Compound  Symmetry  Case  Method  Remark  Result
amorphous In-Zn-O with In:Zn = 2:1  -  O atom (neighbours Zn at 1.90 Å (which has 4 O), Zn at 1.93 Å (4 O), Zn at 1.97 Å (3 O), Zn at 1.98 Å (4 O); 2.95 Å from the defect) at interstitial H (charge -1; as H on metal; nearest metals Zn at 1.6 Å, Zn at 1.8 Å, Zn at 2.9 Å, In at 2.9 Å and In at 3.1 Å)  r2SCAN meta-GGA  not checked against measurements; a learned potential made the glass; usually not the lowest form at this charge; without the cell's charged background, about 0.2 eV higher per unit of positive charge; with the core hole its sign may differ  initial-state oxygen 1s core-electron binding energy minus its mean value in the film without defects 0.17 eV; initial-state ΔBE(O 1s) vs. the same atom without the defect -0.25 eV
amorphous In-Ga-O with In:Ga = 1:5  -  O atom (bonded to 1 In and 2 Ga; 3.43 Å from the defect) at interstitial H (charge -1; as H on metal; nearest metals In at 1.8 Å, In at 2.0 Å, Ga at 2.8 Å, Ga at 2.8 Å and In at 3.2 Å)  r2SCAN meta-GGA  not checked against measurements; a learned potential made the glass; usually not the lowest form at this charge; includes a lasting rearrangement of the glass; without the cell's charged background, about 0.2 eV higher per unit of positive charge; with the core hole its sign may differ  initial-state oxygen 1s core-electron binding energy minus its mean value in the film without defects -0.52 eV; initial-state ΔBE(O 1s) vs. the same atom without the defect -0.24 eV
TiI4* → TiI3* + I* on H-precovered, Al-terminated Al3Ti(110) (17.1 H/nm²)  -  lateral cell area: 1.4 nm²  rev-vdW-DF2  the search may have missed a lower arrangement of the layer  titanium-iodine distance in the activated complex (bond being broken) 3.42 Å; imaginary frequency of the transition state (magnitude, rigid slab) 39 1/cm; net adsorbate charge at the transition state from Bader analysis -0.50 e; ΔZPE‡ (forward) 0.00 eV
Ni(CH2CHCH2)2 adsorbed on Si-terminated NiSi2(111) precovered with 15.6 Si per nm²  -  1.15 nm² cell  rev-vdW-DF2  -  total net Bader charge summed over the adsorbate atoms -1.34 e; Δφ on adsorption -0.74 eV; highest harmonic vibrational frequency of the adsorbate 3108 1/cm
individual Mn adatom at the Hf(0001) B-step with triangular microfacets  -  -  r2SCAN+rVV10  this method missed its lab check on metal adatoms; functionals disagree on its spin; the slab's magnetism may be an artefact  step-foot adsorption energy, E_ads = E(slab+atom) − E(slab) − E(atom) -3.629 eV
the gas-phase reaction MoF6 + Si(NH2)4 → Mo(NHSi(NH2)3)F5 + HF  -  second reactant: a molecular model of an amino group; surface modeled: silicon nitride  r2SCAN-D4//ωB97X-D3(BJ)  not checked against measurements; the new group bends back onto the metal, which a surface may not allow  ΔrH(298 K) 14.0 kJ/mol
lithium fluoride  Fm-3m  cleavage along the (110) plane, cleaved between atomic layers 1.41 Å apart, each surface terminated by both Li and F  r2SCAN meta-GGA  -  tensile stress across the cleavage plane when rigidly opened by 2.6 Å 1.36 GPa; tensile stress across the cleavage plane when rigidly opened by 3.6 Å 0.38 GPa
aluminium arsenide  F-43m  As-on-Al substitution in the As core of the 30° partial dislocation (Shockley type), Burgers vector 1/6⟨112⟩, line along ⟨110⟩, glide plane (111), core structure: glide set, with its core atoms paired along the line, one defect per 16.1 Å of line  HSE06 on r2SCAN geometries  the same calculation in r2SCAN missed its lab check in Si  segregation energy to the dislocation with EF at VBM + 0.68 eV, sign chosen so that positive means attraction 0.36 eV; segregation energy to the dislocation with EF at VBM + 1.34 eV, sign chosen so that positive means attraction 0.91 eV